Simulation summary

1. bare W(110), bis(cyclopentadienyl)dimethylhafnium adsorbed on a full inhibitor layer of aniline (bound by aniline → C6H6N* + ½ H2; 2.0 per nm²), less one molecule per cell,, 1.48 nm² cell: r2SCAN+rVV10 shortest distance from the molecule's C to the surface's W 2.16 Å, z(Hf, precursor) − z(top heavy atom, undisturbed layer) 1.9 Å, net Bader charge of the adsorbed molecule -1.21 e